Within LDA, the (11$\bar{2}$0) surface plane of Sc$_{2}$SnN in P6$_{3}$/mmc, #194 (8.2 Å film) (remark: doubtful: it includes the strain energy of another functional's geometry) is found to have a specific surface energy of 1.76 J m-2.

Within PET-OMat-S (machine-learned potential), TiGaAl in I4$_{1}$/amd, #141 is found to have a lowest zone-center optical phonon frequency (negative if imaginary) of 83.06 cm-1.

Within r2SCAN, Ca$_{2}$ScBiO$_{6}$ in P2$_{1}$/c, #14 is found to have an atomic volume of 12.9 Å³/atom.

Within HSE03, GeTe (germanium telluride) in P2$_{1}$2$_{1}$2$_{1}$, #19 is found to have a computed E$_{g}$ of 0.64 eV. In the lab, GeTe (amorphous) shows an optical gap of 0.7 eV (298 K, Tauc extrapolation, optical absorption).

Within HISS, the (10$\bar{1}$0) surface plane of Zr$_{3}$PtPd$_{2}$Al$_{3}$ in P$\bar{6}$2m, #189 (17.9 Å film) is found to have a computed E$_{g}$ of 0.00 eV.

The point defect As$_\text{S}$ (site 3 of 3) in MgCdSSe in P3m1, #156 (1 in 9) was studied in MACE-MPA-0+D3(BJ) (machine-learned potential), where its ΔE$_{sub}$ equals 2.38 eV.

Within MS0, Sr3CaZr4O12 in Pm (remark: doubtful: it includes the strain energy of another functional's geometry) is found to have an energy relative to the composition-weighted average of SrZrO$_{3}$ and CaZrO$_{3}$ in their Pnma forms of 6.491 meV atom⁻¹.

Within HSEsol, the (10$\bar{1}$0) surface plane of ordered W$_{0.5}$Mo$_{0.5}$Ru$_{3}$ in P$\bar{3}$m1, #164 (9.4 Å film) is found to have a work function Φ of 4.47 eV.

Within r2SCAN+SOC, Hf$_{3}$Zn$_{3}$N in Fd$\bar{3}$m, #227 (remark: doubtful: it includes the strain energy of another functional's geometry) is found to have an E$_{f}$ of -0.79 eV per atom.

Within vdW-DF-cx, the (110) surface plane of Ni$_{3}$Cu in P4/mmm, #123 (3.5 Å film) is found to have a work function Φ of 4.85 eV.

Within HSE12s, the (10$\bar{1}$0) surface plane of CoPt$_{2}$Ni$_{3}$ in P$\bar{3}$m1, #164 (4.6 Å film) (remark: doubtful: it includes the strain energy of another functional's geometry) is found to have a specific surface energy of 1.61 J m-2.

Cr$_{2}$CoGe in F$\bar{4}$3m, #216 was studied in PBEsol (remark: doubtful), where its average DOS within approximately ±0.4 eV of the Fermi level equals 0.959 states/eV per atom, its degree of spin polarisation around E$_{F}$ equals 66.50 % and its largest on-site spin moment equals 1.560 Bohr magnetons.

Within SevenNet-l3i5 (machine-learned potential), Co$_{3}$GaAl$_{3}$ in R$\bar{3}$m, #166 is found to have a G$_{H}$ of 65.37 GPa, an aggregate Young's modulus Y (VRH) of 170.9 GPa, an elastic constant C$_{11}$ of 249.4 GPa, an elastic constant C$_{12}$ of 107.7 GPa, an elastic constant C$_{13}$ of 83.40 GPa and an elastic constant C$_{33}$ of 279.8 GPa.

Within PBEsol, the point defect Al$_\text{Si}$ in Rh$_{3}$Si in I4/mcm, #140 (1 in 8) is found to have a ΔE$_{sub}$ of 0.49 eV.

Within HSE06, the point defect As$_\text{Sn}$ (site 4 of 8) in AuCuSn$_{2}$ in P3m1, #156 (1 in 24) is found to have an average DOS within approximately ±0.4 eV of the Fermi level of 0.302 states/eV per atom.

A two-dimensional (2D) nanosheet of KOsOBr$_{4}$ in C2/m, #12 (1 layer) was studied in r2SCAN+rVV10, where its cleavage energy equals 0.26 J m-2.

Within PBEsol+DMFT, the point defect Fe$_\text{Ru}$ in Ru$_{2}$AlSi in P4/mmm, #123 (1 in 16) is found to have a long-time d-shell moment in the paramagnet (maximum over sites) of 0.376 Bohr magnetons and a maximum equal-time d-shell moment of 1.645 Bohr magnetons.

The point defect Cl$_\text{C}$ (site 4 of 7) in Hf$_{3}$Ta$_{3}$NbC$_{7}$ in P1, #1 (1 in 14) was studied in r2SCAN, where its average DOS within approximately ±0.4 eV of the Fermi level equals 0.282 states/eV per atom.

Within HSEsol, a (110) thin film of LaY$_{3}$In$_{2}$ (about 9 Å thick ({10-10} on the underlying hexagonal axes), with Ga for the outermost In) is found to have a computed E$_{g}$ of 0.00 eV.

Within HSE06+D3(BJ), the neutral point defect V$_\text{Sn}$ (site 1 of 2) in TaTi$_{2}$Sn$_{2}$Se$_{10}$ in P3m1, #156 (45-atom cell) is found to have an average DOS within approximately ±0.4 eV of the Fermi level of 0.312 states/eV per atom.

The point defect Mo$_\text{Si}$ in stannite Cu$_{2}$HgSiTe$_{4}$ (1 in 5) was studied in LDA (remark: doubtful: it includes the strain energy of another functional's geometry), where its ΔE$_{sub}$ equals 1.72 eV.

Within r2SCAN, Pt$_{8}$Ag$_{4}$Se$_{15}$S in Pm, #6 is found to have an a-axis length of 7.624 Å, a unit-cell parameter b of 7.569 Å and a lattice parameter c of 10.72 Å.

SrO$_{3}$ in Aea2, #41 was studied in sX-LDA, where its computed smallest direct gap equals 4.546 eV.

SnSi$_{8}$C in Cm, #8 was studied in GFN1-xTB (tight binding), where its Debye characteristic temperature from elastic data equals 456.1 K.